In_2/β-Si₃N₄(101̄0), NH₂ density 4.5 nm⁻², NH density 4.5 nm⁻², lowest heaped or upright form by r2SCAN+rVV10 (remark: may include a change of the surface itself) -> d_min(In-In) in the cluster 2.83 Å, shortest distance to a surface N atom 2.57 Å, overall charge state of the cluster from Bader charge analysis 0.03 e, net Hirshfeld spin moment of the cluster 1.6 μB, E_adh, frozen free-cluster reference (positive = bound) 0.93 eV
a 6-atom In cluster on Pt(111), lowest flat-lying form by r2SCAN+rVV10 (remark: the program warned about an electronic state) -> d_min(In-In) in the cluster 3.19 Å, shortest distance to a surface Pt atom 2.66 Å, overall charge state of the cluster from Bader charge analysis 3.07 e, net Hirshfeld spin moment of the cluster 0.0 μB, E_adh, frozen free-cluster reference (positive = bound) 17.70 eV